Calculated properties

- α-cristobalite SiO2(101) with 4.9 single silanols per nm², band of the Si-O stretch of OH bonded to La and Si (mixed with the Si-O stretch of OH bonded to Si; one mode per cell) at the reacting site before the step La-O-H* + HfCl4 → La-O-HfCl3* + HCl (earlier: LaCp3 binds at O-H and loses Cp as CpH, then H2O replaces the grafted group's Cp with OH, releasing CpH (twice)), 1.6 nm² cell: GGA-PBEsol (remark: such values missed their lab check in r2SCAN+rVV10; other bonds also changed, which the equation doesn't show) harmonic frequency 872 cm-1
- gaseous NbOCl3, name: trichlorooxoniobium: binary-encounter-Bethe (BEB) theory on Hartree-Fock orbitals with an ωB97M-V threshold (remark: not checked against measurements) σ_ion (total, electron impact, 15 eV) 0.854 Å²
- bixbyite In2O3 (space group Ia-3), Ga on In's site next to interstitial O, charge +1, spin 1/2, on the In site with 6 O at a mean 2.19 Å, about C1 symmetry, nucleus: O with 1 O at 1.32 Å, 1 Ga at 2.01 Å and 1 In at 2.43 Å, part of the defect and with the most spin: r²SCAN on HSE06 geometries (remark: in a test radical the isotropic part was over 25% off the all-electron value) ¹⁷O isotropic hyperfine coupling constant -72.6 MHz, ¹⁷O anisotropic HFCC A_aniso (A∥ = A_iso + 2A_aniso) -93.0 MHz
- the gas-phase protolysis Ru(acac)2(CO)2 + HCl → Ru(acac)Cl(CO)2 + Hacac, Hacac: acetylacetone (enol), acac: acetylacetonate: transition-state theory with Eckart tunneling on r²SCAN-D4//ωB97X-D3(BJ) (ωB97X-V for some structures) (remark: the same calculation in ωB97M-V missed its lab check on rates) log₁₀ of the rate coefficient in cm³ molecule⁻¹ s⁻¹ at 100 °C in the high-pressure limit -23.9, log₁₀ of the rate coefficient in cm³ molecule⁻¹ s⁻¹ at 200 °C in the high-pressure limit -21.6, log₁₀ of the rate coefficient in cm³ molecule⁻¹ s⁻¹ at 300 °C in the high-pressure limit -20.2, log₁₀ of the rate coefficient in cm³ molecule⁻¹ s⁻¹ at 400 °C in the high-pressure limit -19.1